DFT (PBEsol) predicts that MgCu2VTe4 (I-42m) has an energy of formation of -0.17 eV/atom.